First-principles data

rigid-ion Morse (force field) predicts that the (010) surface of Sc2TiSiO7 in Cm (13.2 Å film) has a surface energy σ of 1.5 J m⁻². WC gives the (001) surface of TaW2 in Fmmm (13.5 Å film) (remark: doubtful: it includes the strain energy of another functional's geometry) a surface energy σ of 3.6 J m⁻². DFT-PBE predicts that the SnSeS (110) surface in No. 74 (13.5 Å film) has a surface energy σ of 0.2 J m⁻². DFT-PBEsol gives the (010) surface of Ge2SiN4 in P21/m (6.1 Å film) (remark: doubtful: it includes the strain energy of another functional's geometry) a surface energy σ of 2.2 J m⁻².